First-principles data

Q: What does DFT-r2SCAN give for a Ga atom (bonded to 4 O at 1.82 to 1.88 Å) in amorphous Ga-Zn oxide (Ga:Zn = 1:2) (defect-free, quenched sample 6) (remark: such values missed their lab check; a learned potential made the glass)?
A: The quadrupole coupling C_Q of ⁷¹Ga is -7.3 MHz and the field-gradient asymmetry η is 0.34.

Q: What does HSE06 on r²SCAN geometries give for a Ga atom (bonded to 4 O; 3.85 Å from the defect) at interstitial H (charge -1; as H on metal; nearest metals Ga at 1.6 Å, Zn at 1.9 Å, Ga at 3.0 Å, Ga at 3.2 Å and Ga at 3.2 Å) in a-Ga-Zn-O (cation ratio Ga:Zn = 5:1) (remark: such values missed their lab check; a learned potential made the glass; usually not the lowest form at this charge)?
A: The quadrupole coupling C_Q of ⁷¹Ga is 16.4 MHz.

Q: What does DFT-r2SCAN give for a Ga atom (bonded to 4 O; 3.17 Å from the defect) at an O vacancy with two H 2.2 and 4.7 Å away (charge +2; as one H on metal and a hydroxyl; the missing O was bonded to 2 In, 1 Ga and 1 Zn; the metals nearest to the vacant site are Zn at 2.0 Å, Ga at 2.1 Å, In at 2.5 Å, In at 2.9 Å and Ga at 3.2 Å) in non-crystalline In–Ga–Zn oxide with [In]:[Ga]:[Zn] = 1:2:1 (remark: such values missed their lab check; a learned potential made the glass)?
A: The quadrupole coupling C_Q of ⁷¹Ga is -21.3 MHz and the field-gradient asymmetry η is 0.77.

Q: What does HSE06 on r²SCAN geometries give for a Ga atom (bonded to 4 O; 3.32 Å from the defect) at interstitial H (charge -1; as H on metal; nearest metals Zn at 1.6 Å, Ga at 2.2 Å, Ga at 2.6 Å, Ga at 3.0 Å and Zn at 3.1 Å) in amorphous In-Ga-Zn oxide (In:Ga:Zn = 1:1:4) (remark: such values missed their lab check; a learned potential made the glass; usually not the lowest form at this charge; includes a lasting rearrangement of the glass)?
A: The quadrupole coupling C_Q of ⁷¹Ga is 14.8 MHz.

Task: estimate the LAK on r²SCAN geometries result for a Ga atom (bonded to 5 O; to 4 O without the defect; 3.36 Å from the defect) at interstitial H (charge -1; as a hydroxyl; nearest metals Zn at 2.5 Å, In at 2.6 Å, In at 2.8 Å, In at 2.9 Å and In at 3.3 Å) in non-crystalline In–Ga–Zn oxide with [In]:[Ga]:[Zn] = 10:1:1 (remark: such values missed their lab check; a learned potential made the glass; it may ionize in a larger cell; metals trap two of the electrons, and in HSE06 such forms are almost never as stable as charge +1).
Answer: quadrupole coupling C_Q of ⁷¹Ga -12.2 MHz

Task: estimate the DFT-r2SCAN result for a Ga atom (bonded to 4 O; 3.79 Å from the defect) at interstitial H (charge -1; as a hydroxyl; nearest metals Ga at 2.5 Å, In at 2.7 Å, In at 2.8 Å, In at 3.0 Å and Ga at 3.0 Å) in non-crystalline In–Ga–Zn oxide with [In]:[Ga]:[Zn] = 2:3:1 (remark: such values missed their lab check; a learned potential made the glass; it may ionize in a larger cell; metals trap two of the electrons, and in HSE06 such forms are almost never as stable as charge +1).
Answer: quadrupole coupling C_Q of ⁷¹Ga 26.4 MHz and field-gradient asymmetry η 0.80

Task: estimate the HSE06 on r²SCAN geometries result for a Ga atom (bonded to 4 O at 1.80 to 1.89 Å) in amorphous Ga-Zn oxide (Ga:Zn = 1:1) (defect-free, quenched sample 5) (remark: such values missed their lab check; a learned potential made the glass).
Answer: quadrupole coupling C_Q of ⁷¹Ga -19.4 MHz

Q: What does LAK on r²SCAN geometries give for a Ga atom (bonded to 4 O; 2.36 Å from the defect) at interstitial H (charge -1; as a hydroxyl; nearest metals Zn at 2.4 Å, Ga at 2.4 Å, Ga at 2.4 Å, Ga at 2.5 Å and Ga at 2.7 Å) in non-crystalline In–Ga–Zn oxide with [In]:[Ga]:[Zn] = 1:4:1 (remark: such values missed their lab check; a learned potential made the glass; metals trap two of the electrons, and in HSE06 such forms are almost never as stable as charge +1; includes a lasting rearrangement of the glass)?
A: The quadrupole coupling C_Q of ⁷¹Ga is -17.2 MHz.

Q: What does HSE06 on r²SCAN geometries give for a Ga atom (bonded to 4 O; 3.32 Å from the defect) at interstitial H (charge +1; as a hydroxyl; nearest metals Ga at 2.4 Å, Ga at 2.5 Å, In at 2.5 Å, Ga at 2.7 Å and Ga at 3.3 Å) in a-In-Ga-O (cation ratio In:Ga = 1:5) (remark: such values missed their lab check; a learned potential made the glass; the sign means little, as η is near 1)?
A: The quadrupole coupling C_Q of ⁷¹Ga is 16.4 MHz.

Q: What does LAK on r²SCAN geometries give for a Ga atom (bonded to 4 O; to 5 O without the defect; 2.18 Å from the defect) at an O vacancy (charge +2; the missing O was bonded to 2 Ga and 1 Zn; nearest metals Zn at 1.7 Å, Ga at 2.2 Å, Ga at 2.6 Å, Ga at 3.1 Å and Zn at 3.1 Å) in a-Ga-Zn-O (cation ratio Ga:Zn = 2:1) (remark: such values missed their lab check; a learned potential made the glass; includes a lasting rearrangement of the glass)?
A: The quadrupole coupling C_Q of ⁷¹Ga is 14.1 MHz.

Q: What does LAK on r²SCAN geometries give for a Ga atom (bonded to 5 O; 2.23 Å from the defect) at an O vacancy (charge +2; the missing O was bonded to 1 In and 2 Ga; nearest metals Ga at 2.1 Å, Ga at 2.2 Å, In at 2.9 Å, In at 3.3 Å and Ga at 3.4 Å) in a-In-Ga-O (cation ratio In:Ga = 1:2) (remark: such values missed their lab check; a learned potential made the glass)?
A: The quadrupole coupling C_Q of ⁷¹Ga is 10.7 MHz.

Task: estimate the HSE06 on r²SCAN geometries result for a Ga atom (bonded to 5 O; to 4 O without the defect; 3.20 Å from the defect) at an O vacancy (charge +2; the missing O was bonded to 1 In and 2 Ga; nearest metals Ga at 1.8 Å, In at 1.9 Å, Ga at 2.9 Å, Ga at 3.2 Å and In at 3.7 Å) in a-In-Ga-O (cation ratio In:Ga = 1:1) (remark: such values missed their lab check; a learned potential made the glass).
Answer: quadrupole coupling C_Q of ⁷¹Ga 15.1 MHz